When the hexagonal TiSe (10-10)/zircon-type HfSiO4 (101) interface is calculated with r2SCAN+rVV10 (remark: this method failed a lab check: work of separation), the work of separation is 0.537 J/m².
We ran r2SCAN+rVV10 on the hexagonal C (0001)/tetragonal GeO2 (110) interface, fit 3 (remark: this method failed a lab check: work of separation) and found that its work of separation is 0.374 J/m².